Task: estimate the PBEsol result for LuSiO (space group R-3m).
Answer: lowest optical phonon at the zone centre (negative if imaginary) 93.95 cm⁻¹, onset of strong absorption (10 per μm) 1.809 eV, reflectance at 589 nm 39.56 %, refractive index at 589 nm 4.162, extinction coefficient at 589 nm 0.948 and refractive index at 193 nm 1.368